Crystal & System & Method & Remark & Result \\
\hline
amorphous InGaZnO4 & O atom (bonded to 1 In, 1 Ga and 1 Zn; 3.09 Å from the defect) at an O vacancy (charge 0; the missing O was bonded to 2 In and 2 Ga; nearest metals In at 1.6 Å, Ga at 2.0 Å, Ga at 2.4 Å, In at 2.6 Å and Zn at 2.9 Å) & HSE06 on r²SCAN geometries & such values missed their lab check; a learned potential made the glass & NQCC C_Q for ¹⁷O 4.31 MHz \\
amorphous multicomponent oxide with In, Ga and Zn cations in a mole ratio of 4:2:3 & O atom (bonded to 3 In and 1 Zn; 2.90 Å from the defect) at an O vacancy holding one H (charge +1; as H on metal; the missing O was bonded to 1 In, 1 Ga and 2 Zn; nearest metals Zn at 1.8 Å, Zn at 2.1 Å, In at 2.5 Å, Ga at 2.9 Å and Zn at 3.4 Å) & LAK on r²SCAN geometries & such values missed their lab check; a learned potential made the glass & NQCC C_Q for ¹⁷O 3.03 MHz \\
amorphous indium-gallium oxide (3:1 In:Ga) & O atom (bonded to 3 In and 1 Ga; 2.87 Å from the defect) at interstitial H (charge -1; as H on metal; nearest metals Ga at 1.7 Å, In at 1.7 Å, Ga at 2.6 Å, In at 2.9 Å and In at 3.4 Å) & HSE06 on r²SCAN geometries & such values missed their lab check; a learned potential made the glass; usually not the lowest form at this charge; includes a lasting rearrangement of the glass & NQCC C_Q for ¹⁷O 3.72 MHz \\
amorphous multicomponent oxide with In, Ga and Zn cations in a mole ratio of 2:2:1 & O atom (bonded to 2 Ga; 3.29 Å from the defect) at interstitial H (charge +1; as a hydroxyl; nearest metals Ga at 2.5 Å, Ga at 2.5 Å, In at 2.6 Å, Ga at 2.7 Å and In at 3.1 Å) & HSE06 on r²SCAN geometries & such values missed their lab check; a learned potential made the glass & NQCC C_Q for ¹⁷O -6.03 MHz \\
amorphous multicomponent oxide with In, Ga and Zn cations in a mole ratio of 2:1:2 & O atom (bonded to 2 In and 2 Zn at 2.02 to 2.19 Å), pristine structure from quench run 2 & LAK on r²SCAN geometries & such values missed their lab check; a learned potential made the glass & NQCC C_Q for ¹⁷O 3.24 MHz \\
amorphous In-Ga-Zn oxide (In:Ga:Zn = 2:1:1) & O atom (bonded to 1 In and 2 Zn at 1.87 to 2.05 Å), defect-free, quenched sample 6 & HSE06 on r²SCAN geometries & such values missed their lab check; a learned potential made the glass & NQCC C_Q for ¹⁷O 5.11 MHz \\
amorphous In2O3 & O atom (bonded to 4 In; 3.83 Å from the defect) at an O vacancy holding two H (charge +2; as one H on metal and a hydroxyl; the missing O was bonded to 4 In; nearest metals In at 2.1 Å, In at 2.5 Å, In at 2.8 Å, In at 2.9 Å and In at 3.5 Å) & LAK on r²SCAN geometries & such values missed their lab check; a learned potential made the glass & NQCC C_Q for ¹⁷O -1.53 MHz \\
amorphous In-Ga-Zn oxide (In:Ga:Zn = 1:3:6) & O atom (bonded to 1 In, 1 Ga and 2 Zn at 1.91 to 2.20 Å), defect-free, quenched sample 1 & r2SCAN & such values missed their lab check; a learned potential made the glass & NQCC C_Q for ¹⁷O 1.84 MHz; EFG tensor asymmetry 0.22 \\